DFT results

When Hf₄AlGa [I422, no. 97] is calculated with AM05 (remark: doubtful: it includes the strain energy of another functional's geometry), the excess enthalpy over a mechanical mixture of I4/mcm Hf₂Ga and I4/mcm Hf₂Al is -3.794 meV atom⁻¹.